G0W0@ωB97X-D3(BJ)//ωB97X-D3(BJ) run on gaseous SbMe2(NHMe), name: dimethyl(methylamido)antimony finished: binding energy of occupied level 1 (counted from the highest, with levels of like energy grouped) = 8.6 eV
r2SCAN ΔSCF run on aluminium nitride (AlN), (Hf_Al–O_N) defect complex, charge -2, atom: Al with 1 O at 1.88 Å and 3 N at 1.95 to 1.97 Å, 1.9 Å from the defect (remark: such values missed their lab check, which had only other elements) finished: core-level Al 2p binding-energy shift (relative to the perfect crystal) = -1.43 eV, initial-state part of the Al 2p shift (relative to the perfect crystal) = -0.94 eV, final-state (screening) part of the Al 2p shift (relative to the perfect crystal) = -0.49 eV
HSE06 (partly with r2SCAN force constants) + T-matrix and Boltzmann transport run on ZnInGaO4 (R3m), Sr on Ga's site, ordered model, charge -1, no free-carrier scattering, 1e20 defects/cm³ (remark: the same calculation in r2SCAN missed its lab check on dopants that give free carriers; the defect's scattering is probably a little low; the real, disordered material conducts heat much less well) finished: mean phonon-defect scattering rate from the force-constant change alone (0.5 THz) = 0.021 ns⁻¹, mean phonon-defect scattering rate from the force-constant change alone (1 THz) = 0.37 ns⁻¹, mean phonon-defect scattering rate from the force-constant change alone (1.5 THz) = 2.6 ns⁻¹, mean phonon-defect scattering rate from the force-constant change alone (2 THz) = 47 ns⁻¹, mean phonon-defect scattering rate from the force-constant change alone (3 THz) = 73 ns⁻¹, mean phonon-defect scattering rate from the force-constant change alone (4 THz) = 76 ns⁻¹
RPBE on rescaled PBEsol geometries run on molybdenum (Mo) (Im-3m), atomic phosphorus adsorbed on the (110) surface, bulk-terminated stepped (5 4 -1) surface, step edge along [1-11], terrace width 11.5 Å, one P per 8.1 Å of step length, step site coordinated to 2 Mo at the foot of the step, 1 Mo on the terrace and 1 Mo at the step edge (remark: not checked against measurements) finished: energy relative to its best terrace site = -0.25 eV
DFT (r2SCAN) run on calcium difluoride (CaF2) (Fm-3m), H_i, q = +1, 2/m 2/m 2/m (D2h) symmetry finished: mean distance from H to 2 F neighbours (for the defect's H) = 1.125 Å, distance H···F (to the nearest acceptor that the defect's H faces) = 1.126 Å, net spin moment = 0 μB
ωB97M-V/SMD//B3LYP-D4 with no outer waters run on reaction [Co(C2H3O2)(H2O)5]²⁺ + C2H3O2⁻ ⇌ [Co(C2H3O2)2(H2O)4]⁺ + H2O in aqueous solution, ligand, in any protonation state: acetate (remark: this method missed its lab check; the method's mean absolute error on like measurements is 9.3 log units) finished: log10 of the binding constant at 25 °C = 13.6, standard Gibbs energy of reaction at 25 °C = -77.6 kJ/mol
PBEsol on rescaled r2SCAN geometries run on wolfram (W) (Im-3m), interstitial O paired with Al substituting for W, 108-site supercell, pair separation 3.64 Å, 1 common host neighbor, O coordinated by 4 W (remark: not checked against measurements; the interaction reaches far, so further shells and periodic images may matter) finished: binding energy (positive if they attract) = 0.028 eV
ωB97M-V//ωB97X-D3(BJ) run on reactant complex of the gas-phase abstraction Ru(CH2CHCHCH2)(PhEt) + O → Ru(cyclo[C(CH2CH2)CHCHCHCHCH])(CH2CHCHCH2) + OH, triplet; PhEt: ethylbenzene (remark: not checked against measurements) finished: enthalpy at 298 K relative to the separated reactants = -195.3 kJ/mol
PBEsol + Kubo-Greenwood run on scandium trialuminide (Al3Sc) (Pm-3m), randomly distributed Rh_Al substitutional defects, 2.9 defects per 100 lattice sites, i.e. 4% of the Al sublattice, static lattice, directionally averaged finished: residual resistivity = 46.9 μΩ cm, residual resistivity per defect concentration = 16 μΩ cm per % of sites
DFT (PBEsol) run on fcc Al with Ga in place of Al at its Σ7 (321)[-111] symmetric tilt grain boundary, 52-site bicrystal, 4.9 Å wide at its narrowest, GBs every 14 Å, one Ga atom per 0.30 nm² of GB, strained along the GB normal at 0 K with lateral lattice constants fixed, ε = 0 at the pristine bicrystal length, positive = tensile finished: normal stress (at 0% strain) = 0.5 GPa, normal stress (at 3% strain) = 3.5 GPa, normal stress (at 6% strain) = 5.4 GPa, normal stress (at 9% strain) = 6.9 GPa, normal stress (at 12% strain) = 8.2 GPa
LAK on r2SCAN geometries run on bulk GaP (F-43m) in which 1.56% of the phosphorus sites are occupied by oxygen (impurity density 3.9×10²⁰ cm⁻³), regularly spaced neutral dopants, constrained to the pristine r2SCAN cell, no SO coupling (remark: not checked against measurements) finished: shift of the valence band edge on doping (aligned at the host's cores) = -0.031 eV, spectral weight kept by the valence band edge = 96 %, share of the valence band edge on O = 0.4 %, shift of the conduction band edge on doping (aligned at the host's cores) = 0.026 eV, spectral weight kept by the conduction band edge = 97 %, share of the conduction band edge on O = 0.1 %
rev-vdW-DF2 run on layer of atomically adsorbed F on the CoSi(100) face terminated by both Co and Si, 5.1 F atoms per nm² (remark: this method missed its lab check on pure metals; the clean slab may be magnetic) finished: mean adsorption energy per F atom (F taken from gaseous HF minus ½ H2, negative if exothermic) = -1.10 eV
HSE06-D3(BJ)//r2SCAN+rVV10 with a ωB97M-V cluster correction run on Cl/Si0.5Ge0.5(100)-(2×1) at a coverage of one Cl on each dimer atom, etch step (*Si)2SiCl2 + HCl(g) → (*Si)SiCl3 + *SiH (HCl breaking the Si-Si back bond; once the site has reacted with 1 HCl), scission of the 2.38 Å bond at the Si center initially coordinated by Cl (2.06 Å), Cl (2.07 Å), Si (2.36 Å) and Si (2.38 Å), 1.22 nm² cell (remark: not checked against measurements; includes the strain of a crowded layer; one random arrangement of the alloy; other bonds change too) finished: reaction energy (from the separated reactants to the product) = 0.84 eV
r2SCAN on HSE06 geometries run on bixbyite In2O3 (Ia-3), Ga on In's site next to N on O's site, charge +3, spin 1, on the In site with 6 O at a mean 2.19 Å, about C1 symmetry, nucleus: In with 5 O at 2.09 to 2.17 Å, 2.87 Å from the atom with the most spin (remark: the ground state is unsure; the isotropic part lacks core polarization) finished: isotropic ¹¹⁵In hyperfine coupling a = -18.9 MHz, axial ¹¹⁵In hyperfine coupling b (A∥ = a + 2b) = 2.37 MHz
HSE06 on r2SCAN geometries run on InSb (F-43m) with Sn on 6.25% of the In sites (9.0×10²⁰ cm⁻³), periodic array of neutral dopants, at the undoped r2SCAN+rVV10 lattice, no spin-orbit coupling (remark: this method missed its lab check; the sampled k-points may miss some valleys) finished: Fermi level above the valence band edge = 1.246 eV, rise of the absorption edge = 1.028 eV
RPBE at r2SCAN's lattice run on monoclinic zirconium oxide, S_O, charge 0, at a 3-fold site of O, C1 symmetry, atom: the defect's S, with 4 Zr and 7 O as neighbours finished: single-atom (Einstein) wavenumber (stiffest axis, with all other atoms held) = 473 cm-1
ωB97M-V//r2SCAN+rVV10 run on otherwise H-covered GaN(0001), strained by −1.5% in its plane, reaction NH3(g) + CH3* → NH2* + CH4(g) (exchange with a surface group; the molecule's H atom bonds to the surface group's C atom, and the rest of the molecule stays on the surface) at a surface Ga atom, H on three top atoms in four, a neighbouring Ga bears H, 1.02 nm² cell (remark: not checked against measurements) finished: adsorption energy before reaction (negative if bound) = -1.99 eV, reaction energy (from the separated reactants to the separated products) = -0.76 eV, reaction energy (from the separated reactants to the adsorbed products, before desorption) = -0.66 eV
DFT (r2SCAN) run on ZrSiO4 (I41/amd), F on O's site next to La on Zr's site, charge 0 (remark: such values missed their lab check) finished: initial-state O 1s binding-energy shift from the perfect crystal (one atom 2.3 Å from the defect's centre) = -0.16 eV, initial-state O 1s binding-energy shift from the perfect crystal (mean over 2 atoms 2.5 Å from the defect's centre) = -0.33 eV, initial-state O 1s binding-energy shift from the perfect crystal (mean over 2 atoms 2.6 Å from the defect's centre) = -0.46 eV, initial-state O 1s binding-energy shift from the perfect crystal (mean over 2 atoms 3.3 Å from the defect's centre) = 0.20 eV, initial-state O 1s binding-energy shift from the perfect crystal (one atom 3.4 Å from the defect's centre, the lower in value of 2 sorts there) = -0.38 eV, initial-state O 1s binding-energy shift from the perfect crystal (one atom 3.4 Å from the defect's centre, the higher in value of 2 sorts there) = -0.32 eV
harmonic transition-state theory on r2SCAN+rVV10//rev-vdW-DF2 run on SiClF3* → SiF3* + Cl* on the Ni/Si-terminated NiSi(010) surface (lattice parameters b < a < c) (remark: the same calculation in rev-vdW-DF2 missed its lab check on barriers) finished: log10 of the forward rate constant in s⁻¹ (200 °C) = 7.6, log10 of the forward rate constant in s⁻¹ (300 °C) = 8.4, log10 of the forward rate constant in s⁻¹ (400 °C) = 8.9, log10 of the backward rate constant in s⁻¹ (300 °C, per site at unit coverages) = -1.5, log10 of the reaction probability per collision from the gas (300 °C) = -4.8
DFT (PBEsol) run on copper at the coincidence-lattice interface of rhodium (111) with the nitrogen-terminated (0001) face of WC-type TaN, 1 solute per 1.00 nm², 16:13 surface unit cell match, twist angle 13.9°, TaN strain 1.5% and 1.5% (remark: the same calculation in r2SCAN missed its lab check; an idealized interface, with no sites tried inside the TaN; the fracture surfaces are metastable) finished: Rice-Wang change in the work of separation per solute atom (negative if embrittling) (solute on the TaN fracture surface) = 0.65 eV
DFT (PBEsol) run on in-plane diffusion of the N interstitial within the (101) twin boundary in C54 TiSi2, with a the shortest axis and c the longest (remark: not checked against measurements) finished: segregation energy from the same defect in bulk TiSi2 (negative if bound) = -0.57 eV
hybrid DFT (HSE06) run on MgZnO2 (Pmc21), K on Zn's site, an ordered alloy (remark: the host's gap may be too narrow; not checked against measurements) finished: transition level above valence band (+1/0) = 0.42 eV, transition level below conduction band (+1/0) = 3.45 eV, transition level above valence band (0/-1) = 0.94 eV, transition level below conduction band (0/-1) = 2.93 eV
harmonic transition-state theory on rev-vdW-DF2 run on reaction chd* → cyclo[CH2CHCHCHCHCH]* + H* on Ru(0001) precovered with 1.9 (Cp) per nm², 1.59 nm² cell, chd: 1,3-cyclohexadiene (remark: this method missed its lab check on clean surfaces' barriers; any barrier to entering the layer is left out; may be too fast, as any rise to the separated fragments isn't counted) finished: log10 of the reaction probability per collision from the gas (300 °C, if the layer doesn't block it) = 0.0
DFT (r2SCAN) run on 2H-WS2 (P63/mmc), vacancy of S next to interstitial H, 2H polytype, at the measured lattice, charge -1, C3v symmetry, local vibrational mode: the 2nd highest of 2, 2-fold degenerate (remark: the ground state's spin is unsure) finished: share of the mode's kinetic energy (on the defect's H) = 0.95
r2SCAN+rVV10//rev-vdW-DF2 run on the reaction Co(iPr-dad)2* → Co(CH3CH(CH3)NCHCNCH(CH3)CH3)(iPr-dad)* + H* on Si-terminated CoSi2(111) precovered with 6.1 H per nm², 1.49 nm² cell, iPr-dad: 1,4-diisopropyl-1,4-diazabutadiene (remark: the same calculation in rev-vdW-DF2 missed its lab check on clean surfaces' barriers; any barrier to entering the layer is left out) finished: energy of the transition state relative to the gas-phase reactant = 0.08 eV
RPBE run on interstitial N at the coincidence interface of tetragonal MoSi2(110) with N-terminated wurtzite AlN(000-1), 1 solute per 0.71 nm², 4:9 surface unit cell match, twist angle 0.1°, AlN strain -2.8% and -3.1% (remark: the same calculation in r2SCAN missed its lab check; an idealized interface, with no sites tried inside the AlN; on the faces it's nearly two separate defects; may depend strongly on the coverage; the conductor would break within itself first; the fracture surfaces are metastable) finished: Rice-Wang change in the work of separation per solute atom (negative if embrittling) (solute on the MoSi2 fracture surface) = -1.19 eV
optB88-vdW//rev-vdW-DF2 run on the reaction Zr(CH3)2Cp2* → Zr(CH3)Cp2* + CH3* on Al-terminated D023-ZrAl3(110) (remark: this method puts whole depositions too far uphill) finished: reaction energy (each species adsorbed separately) = -0.77 eV
PBEsol on HSE06 geometries run on α-aluminium oxide, (Ge_Al–Zn_Al) defect complex, defect charge +1, electron spin 1/2, point symmetry ~C1 finished: net spin on all the Al atoms = 0.00 electrons, net spin on all the Ge atoms = 0.00 electrons, net spin on all the O atoms = 0.86 electrons, net spin on all the Zn atoms = 0.14 electrons
RPBE on rescaled r2SCAN geometries run on dinickel silicide (Ni2Si) (Pnma), migration of the S interstitial (remark: not checked against measurements; the small cell strains the interstitial, raising its energy; the small cell strains the saddle, raising its energy; an unconverged hop may be higher) finished: migration barrier for diffusion in three dimensions (without zero-point energy) = 0.48 eV, migration barrier for diffusion in three dimensions (with zero-point energy from r2SCAN) = 0.47 eV
DFT (r2SCAN) run on F on O's site in amorphous Ga-Zn oxide (Ga:Zn = 1:2), Fermi level at the conduction band minimum, against ½F2 and ½O2 (remark: a learned potential made the glass; not checked against measurements) finished: standard deviation over sites of the formation energy (charge +1) = 0.28 eV
ωB97M-V//r2SCAN+rVV10 run on amorphous HfF4, ligand transfer F* + BBr3 → Br* + BFBr2, which hands Br to a top Hf atom (originally bonded to 6 F), 1.39 nm² cell (remark: not checked against measurements; one site of one small amorphous model) finished: adsorption energy before reaction (negative if bound) = -0.69 eV, reaction energy (from the separated reactants to the separated products) = -0.49 eV, reaction energy (from the separated reactants to the adsorbed products, before desorption) = -0.79 eV, desorption energy of the gaseous product = 0.30 eV
ωB97X-D3(BJ) run on reactant complex of the gas-phase abstraction Ti(N(CH3)2)2Cl2 + Cl → Ti(CH3NCH2)(N(CH3)2)Cl2 + HCl, doublet state finished: C-H distance (bond that the reaction breaks) = 1.10 Å, C-H Mayer bond order (bond that the reaction breaks) = 0.94, Cl-H distance (bond that the reaction forms) = 2.94 Å, Cl-H Mayer bond order (bond that the reaction forms) = 0.00